formula	symmetry	theory	DOS near E_F (about ±0.4 eV) [states/eV per atom]
ZrCoSi	No. 129	HSE06 hybrid DFT	0.455
Sc4TiVNi6	No. 12	HISS	0.404